1. Ag3 As1 Ca3 P2 [P-6, no. 174]: PBE+D3(BJ) (remark: doubtful: it includes the strain energy of another functional's geometry) energy of mixing from CaAgAs and CaAgP in the P-62m structure 3.734 meV/atom
2. Mo1 Pt2, thin film exposing the (001) face, roughly 12 Å in thickness, outermost Pt sites occupied by Pd: r2SCAN+rVV10 density of states within about 0.2 eV of the Fermi level 0.888 states/eV per atom
3. ordered In0.5Ga0.5P [Cm, no. 8], point defect Hf_In (site 1 of 2), dopant: Hf, 16.7%: MS2 (remark: doubtful) calculated widest gap near the Fermi level 1.196 eV [observed: undoped In0.5Ga0.5P (phase not stated): band gap 1.8 eV]
4. MnP-type PtSi, (001) facet, 5.9 Å thick film: PBEsol mean distance to the nearest neighbour 2.406 Å, distance between the film's outermost nuclei 4.868 Å, shortest distance between two atoms 2.382 Å
5. C3 Hf4 N1 [Pm-3m, no. 221], point defect Se_C, substitution level 1/12: r2SCAN (remark: doubtful: the k-mesh, or the interpolation on it, may be too coarse) density of states within about 0.4 eV of the Fermi level 0.176 states/eV per atom
6. ordered Hg0.5Zn0.5S0.5Se0.5 [R3m, no. 160]: LDA (remark: without LO-TO splitting) highest zone-center phonon 314 cm-1
7. Al5 As3 Ga1 P3 [Cm, no. 8]: PBEsol+D3 (remark: doubtful) electron effective mass 0.32 m_e
8. marcasite FeS2 [Pnnm, no. 58], point defect Cl_S, substitution level 1/16: MACE-MPA-0 (machine-learned potential) substitution energy 0.75 eV
9. In1 Se1 [R3m, no. 160], nanosheet, 3-layer-thick film: revPBE+D3(BJ) calculated smallest direct gap 0.940 eV [observed: bulk In1 Se1 (rhombohedral, R3m): smallest direct gap 1.35 eV]
10. Cu2 Pt1 [P21/m, no. 11], (010) facet, 6.7 Å thick film: r2SCAN surface energy 1.91 J/m2
11. NbRu2Al [P4/mmm]: WC density of states within about 0.4 eV of the Fermi level 0.331 states/eV per atom
12. Ge1 N2 Zn1 [P21/c, no. 14], (010) facet, 15.9 Å thick film: PBEsol surface energy 1.42 J/m2